Simulation summary

Formula	Space group	measured	Theory	B0 [GPa]
Ti	Fm-3m	Ti (α (hcp), P63/mmc): bulk modulus 108.4 GPa (293 K)	SCAN	114